DFT results

Al$_3$Sc (Pm-3m, No. 221), substitutional Al solute on the Sc site at a coherent (111) twin boundary, mirror twin; r2SCAN (VASP); Bader charge of Al (on the site nearest the fault plane): 0.2 e; shortest Al-Al distance (on the site nearest the fault plane): 2.814 Å; displacement of Al off its site (on the site nearest the fault plane): 0.00 Å; Bader charge of Al (far from the fault): 0.2 e; shortest Al-Al distance (far from the fault): 2.830 Å; displacement of Al off its site (far from the fault): 0.02 Å
dissociative (e,2e) ionization of gas-phase IrF(NH$_2$) to NH$_2$⁺ and neutral IrF; ωB97M-V//ωB97X-D3(BJ) (remark: not checked against measurements; includes a large, rough spin-orbit shift; a ground state's spin is unsure); thermochemical threshold energy at 0 K: 14.73 eV
amorphous Al$_2$O$_3$ with 7.2×10¹⁴ OH/cm², reaction O-H* + MoCl5 → O-MoCl4* + HCl at a full inhibitor layer of bis(dimethylamino)dimethylsilane (bound by SiMe2(NMe2)2 + H* → SiC4H12N* + C2H7N; 1.8 per nm²), less one molecule per cell,, A = 1.11 nm², P = 10 Pa; transition-state theory on optB88-vdW//r2SCAN+rVV10 (remark: not checked against measurements; one patch of a glass that a learned potential made; the slab has a lower form; with estimated vibrations); log10 of the net rate per site in s⁻¹, ignoring competing reactions (250 °C): 4.1; log10 of the net rate per site in s⁻¹, ignoring competing reactions (400 °C): 4.1; log10 of the net rate per site in s⁻¹, ignoring competing reactions (550 °C): 4.0
A15 V$_3$Al; RPBE//rev-vdW-DF2 (remark: has imaginary modes; only collinear orders in a small cell were searched); net magnetic moment per formula unit: 1.07 μB; largest atomic moment: 0.33 μB
aqueous equilibrium [Fe(H2O)6]³⁺ + C6H5O7³⁻ ⇌ [Fe(C6H5O7)(H2O)3] + 3 H2O, ligand, in any protonation state: citrate; LC-ωPBE-D3(BJ)/SMD//B3LYP-D4 with no outer waters (remark: the same calculation in ωB97M-V/SMD missed its lab check; the method's mean absolute error on like measurements is 8.8 log units); log10 of the binding constant at 25 °C: 41.8
gas-phase dissociative electron attachment e⁻ + MoF5(NHtBu) → MoF4(NHtBu)⁻ + F; B2GP-PLYP-D3(BJ)//ωB97X-D3(BJ) (remark: not checked against measurements); thermochemical threshold energy at 0 K: 1.00 eV
loss of CO⁺ from gaseous Ru(C$_2$H$_4$)(CO)$_3$⁺ to leave neutral Ru(C$_2$H$_4$)(CO)$_2$; ωB97M-V//ωB97X-D3(BJ) (remark: not checked against measurements; far from the other functionals); dissociation energy at 0 K: 8.73 eV
free pair of neutral sodium and krypton atoms, positive sign corresponds to δ+ on Kr, lowest electronic state obtained; scalar-relativistic r2SCAN; dipole moment (3 Å apart): 1.91 D; dipole moment (3.25 Å apart): 1.45 D; dipole moment (3.5 Å apart): 1.03 D